Computed values

LaAg2Zn2, slab model of the (100) surface, about 8 Å thick (on the ordered crystal's own axes) / HISS / computed Eg: 0.00 eV
Al3B5N5P3 (No. 8), atomically thin sheet, 2 layers / rVV10 (remark: doubtful) / IP: 5.03 eV
TaNbWCo9 (C2), V substituting for Nb, 1 in 4 / HSE03 / N(E) within ~0.4 eV of EF: 0.513 states/eV per atom
MgCd2SSe2 (Cmc21), (100) surface, 18.9 Å film / BEEF-vdW (remark: doubtful: it includes the strain energy of another functional's geometry) / γ_surf: 0.33 J/m2
TaW2Mo (No. 225), Va_Mo (q = 0), 32-atom cell / AM05 / N(E) within ~0.4 eV of EF: 0.596 states/eV per atom
HfCu2 (No. 139), (1 1 0) surface plane, 4.6 Å film / PBEsol / work function Φ: 4.34 eV
barytocalcite BaCaC2O6, (0 1 0) surface plane, 7.8 Å film / HISS / electron affinity χ: 1.13 eV
MgRh3B (Pm-3m), Ga substituting for B, 25% Ga / PBEsol+DMFT / largest persistent d-electron local moment in the paramagnet: 0.110 μ_B / largest unscreened (instantaneous) d-shell local moment: 1.216 μ_B